WC gives an isolated sheet of ordered InBr0.5Cl0.5 (remark: doubtful: it includes the strain energy of another functional's geometry) an enthalpy of mixing from the two-dimensional end members InCl and InBr of the same structure type of 7.865 meV per atom.